{"formula": "AgZn2InS4", "sg": "I-42m", "case": "strontium-on-silver substitution (SrAg), under the most favorable growth conditions for the defect", "xc": "r2SCAN with HSE06 band edges", "formation energy ΔEf with the Fermi level at the center of the bandgap [eV]": 1.50}
{"formula": "MgP2O6", "sg": "C2/c", "case": "fluorine-on-oxygen substitution (FO), Wyckoff position 8f (0.03, 0.38, 0.4), at the chemical potential limit most favorable to the defect", "xc": "r2SCAN with HSE06 band edges", "formation energy ΔEf with the Fermi level at the center of the bandgap [eV]": 1.09}